DFT results

With RPBE, we obtain for TiMoSi [P-62m, hexagonal] a formation enthalpy of -0.57 eV/atom. Calculations on low cristobalite (SiO2) with BKS (force field) yield an energy per atom referenced to the P3221 structure of 56.81 meV/atom. With r²SCAN, we obtain for A15 Nb3Sb ((001) in-plane biaxial strain of -3.6%) an energy relative to the unstrained structure of 61.59 meV/atom and a mean biaxial stress (tension positive) of -15.72 GPa. Calculations on TiNb3C2N2 [P-6m2, hexagonal] with r²SCAN yield a formation enthalpy of -1.08 eV/atom. With PBE, we obtain for Rb [P1, triclinic] an average DOS within approximately ±0.2 eV of the Fermi level of 0.887 states/eV per atom and an energy per atom referenced to the I41/amd structure of -56.77 meV/atom. With SevenNet-0 (machine-learned potential), we obtain for Sr2ZrTiS6 [P-3m1, trigonal] a stiffness matrix element C11 of 67.61 GPa, a stiffness matrix element C12 of 35.26 GPa, a stiffness matrix element C13 of 19.06 GPa, a stiffness matrix element C33 of 80.60 GPa and a stiffness matrix element C44 of -20.51 GPa. With PBEsol, we obtain for rutile ZnF2 [P42/mnm, tetragonal] (+1.5% [001] uniaxial strain) an effective mass of electrons of 0.42 m0. With PET-OMat-S (machine-learned potential), we obtain for BeFeCo2 [P4/mmm] a formation enthalpy of -0.14 eV/atom. With r²SCAN, we obtain for Sn4Si4C5Ge3 [P3m1, trigonal] (remark: doubtful: it includes the strain energy of another functional's geometry) a formation enthalpy of 0.38 eV/atom. With r²SCAN, we obtain for Ru3Ir [Pmm2, orthorhombic] ((010) in-plane biaxial strain of +0.75%) a calculated band-gap energy of 0.00 eV. Calculations on SnSi5C6 [R3] with PBEsol0 yield a calculated band-gap energy of 3.90 eV. Calculations on Bi2TaSbO8 [Cm, monoclinic] ((010) in-plane biaxial strain of +1.5%) with PBEsol yield a lattice constant a of 15.19 angstrom, a b lattice parameter of 3.919 angstrom, a cell length c of 5.620 angstrom, a theoretical density of 8.423 g/cc, a nearest-neighbor distance averaged over all atoms of 2.026 angstrom and a shortest O–neighbor distance in the first coordination shell of 1.886 angstrom. Calculations on LaSc2F9 [Cmmm, orthorhombic] with PBEsol yield a lowest zone-centre optic mode frequency (negative when imaginary) of -159.4 1/cm, a one-third of the trace of the high-frequency dielectric tensor of 2.166 and a direction-averaged n(0) of 1.472. With LDA, we obtain for PbBi2Te4 [I-4m2, tetragonal] (under 1.5 GPa pressure) a calculated band-gap energy of 0.00 eV. As measured, PbBi2Te4 (phase not stated) at ambient pressure has a band gap of 0.2 eV (approximate). Calculations on ordered Hf0.75Zr0.25S2 [C2/m, monoclinic] ((100) in-plane biaxial strain of +1.5%) with PBE+D3(BJ) (remark: doubtful) yield an effective mass of electrons of 0.61 m0. With PBEsol, we obtain for RuCoNiSi6 [Imm2, orthorhombic] (under 16 GPa pressure) a volume per atom of 12.5 Å3/atom. With HSEsol, we obtain for ordered In0.5Al0.5N [P3m1, trigonal] a calculated band-gap energy of 1.93 eV. In experiments on In0.5Al0.5N (alloy, wurtzite, P63mc), the optical gap is 2.56 eV (film, sputtered on sapphire, degenerate n-type 10^20-10^21 cm-3, Burstein-Moss shifted). Calculations on BaSrHfTiO6 [P4/nmm, tetragonal] ((001) in-plane biaxial strain of -2.25%) with r²SCAN (remark: doubtful) yield an effective mass of electrons of 0.69 m0. With PBE+U, we obtain for NaMnGe3O8 [P-1, triclinic] a highest spin magnetic moment among all atomic sites of 3.790 μ_B. Calculations on α-Si3N4 [P31c, trigonal] ((10-10) in-plane biaxial strain of +2.4%) with PBE yield an energy relative to the unstrained structure of 16.66 meV/atom and a mean biaxial stress (tension positive) of 10.28 GPa. Calculations on La3PbN [Pm-3m, cubic] (under 1 GPa pressure) with PBE+D3 yield an average DOS within approximately ±0.2 eV of the Fermi level of 0.676 states/eV per atom. Calculations on In2BAlSbAs3 [Cm, monoclinic] with MACE-MPA-0 (machine-learned potential) yield an arithmetic mean of the Voigt and Reuss shear moduli of 18.82 GPa and an E_VRH of 50.63 GPa. With PBEsol, we obtain for TaNb2C3 [P-6m2, hexagonal] a volume per atom of 12.9 Å3/atom. With PBEsol, we obtain for TaW3Si8 [Pmmm, orthorhombic] ((001) in-plane biaxial strain of +2%) a volume per atom of 14.1 Å3/atom. Calculations on ScAlTe2H2 [Pmm2, orthorhombic] (under 8 GPa pressure) with PET-OMat-S (machine-learned potential) (remark: doubtful: it relaxed to a cell whose proportions differ from the given one's by over 8%) yield a volume per atom of 15.2 Å3/atom. Calculations on Mg2SnPBr3 [P4/mmm] with LDA yield a lattice constant a of 5.561 angstrom, a cell length c of 5.491 angstrom, a theoretical density of 4.283 g/cc and a nearest-neighbor distance averaged over all atoms of 2.750 angstrom. Calculations on YScIn2N4 [Cm, monoclinic] (shear strain of +4.5% between the [001] and [010] directions) with PBEsol (remark: doubtful) yield a hole conductivity effective mass (directional harmonic mean) of 0.552 m0. With PBE+D3(BJ), we obtain for W2Re2Se7Te [Pm] (-1.5% uniaxial strain along [100]) a volume per atom of 20.2 Å3/atom. Calculations on Li2NiHfS4 [P2/m, monoclinic] with HSE06 yield a calculated band-gap energy of 1.40 eV. With PBE, we obtain for MgLu [Pm-3m] (on the lattice of MgY) a nearest-neighbor distance averaged over all atoms of 3.292 angstrom and an average distance from the Lu site to its 8 nearest neighbors of 3.292 angstrom. With PBEsol, we obtain for AuAs3 [P4/mmm, tetragonal] (remark: doubtful) an average DOS within approximately ±0.2 eV of the Fermi level of 0.435 states/eV per atom and an average band velocity magnitude at EF of 11.08 10⁵ m/s. With r²SCAN, we obtain for ThTi2O6 [C2/c, monoclinic] (+1% [010] uniaxial strain) a d_max from Ti to its first coordination shell of 2.029 angstrom and an average transverse strain of -0.332 %.